{"compound": "GaPtZr", "space_group": "P63/mmc", "system": "uniaxial strain ε = -0.75% along [11-20]", "method": "r2SCAN", "electronic density of states near the Fermi level (within about 0.2 eV) [states/eV per atom]": 0.587, "ΔE vs. the undeformed cell [meV/atom]": 0.687, "σ (uniaxial, tension positive) [GPa]": -1.644}
{"compound": "V2HfC2", "space_group": "R-3m", "method": "r²SCAN-L", "electronic density of states near the Fermi level (within about 0.2 eV) [states/eV per atom]": 0.424}
{"compound": "Mo2Si", "space_group": "I4/mcm", "method": "HSE06", "electronic density of states near the Fermi level (within about 0.2 eV) [states/eV per atom]": 0.558}
{"compound": "In3BN4", "space_group": "P-43m", "method": "vdW-DF3-opt2", "electronic density of states near the Fermi level (within about 0.2 eV) [states/eV per atom]": 0.049}
{"compound": "L12 zirconium trialuminide", "space_group": "Pm-3m", "system": "6 GPa", "method": "PBEsol", "electronic density of states near the Fermi level (within about 0.2 eV) [states/eV per atom]": 0.439, "mean magnitude of the group velocity on the Fermi surface [10⁵ m/s]": 7.313}
{"compound": "Au2LaSrP2", "space_group": "P-3m1", "method": "PBEsol", "electronic density of states near the Fermi level (within about 0.2 eV) [states/eV per atom]": 0.370, "Hill shear modulus [GPa]": 45.30, "VRH Young's modulus [GPa]": 115.6, "C11 [GPa]": 179.0, "C12 [GPa]": 73.83, "C13 [GPa]": 47.62}
{"compound": "Pt8Ta", "space_group": "I4/mmm", "system": "uniaxial strain ε = +1.6% along [100]", "method": "vdW-DF2", "electronic density of states near the Fermi level (within about 0.2 eV) [states/eV per atom]": 1.012, "ΔE vs. the undeformed cell [meV/atom]": 1.632, "σ (uniaxial, tension positive) [GPa]": 1.821}
{"compound": "In2GaAsBi2", "space_group": "Imm2", "system": "using the In2GaAsSb2 cell parameters", "method": "LDA", "electronic density of states near the Fermi level (within about 0.2 eV) [states/eV per atom]": 0.104}
{"compound": "Sc3C2", "space_group": "P-3m1", "system": "10 GPa", "method": "WC", "electronic density of states near the Fermi level (within about 0.2 eV) [states/eV per atom]": 0.372}
{"compound": "Tl3MgBa", "space_group": "I-4m2", "method": "r2SCAN", "electronic density of states near the Fermi level (within about 0.2 eV) [states/eV per atom]": 0.364}
{"compound": "NbHfZrN3", "space_group": "P3m1", "system": "under biaxial strain of -2.25% in the (0001) plane, other dimensions fixed", "method": "LDA", "electronic density of states near the Fermi level (within about 0.2 eV) [states/eV per atom]": 0.325, "ΔE vs. the undeformed cell [meV/atom]": 26.80, "mean in-plane stress (negative in compression) [GPa]": -17.59}
{"compound": "PtSbSe", "space_group": "Pmn21", "method": "r2SCAN", "electronic density of states near the Fermi level (within about 0.2 eV) [states/eV per atom]": 0.483, "isotropically averaged Drude plasma energy [eV]": 4.301, "orientation-averaged ρλ product [10⁻¹⁶ Ω m²]": 15.94}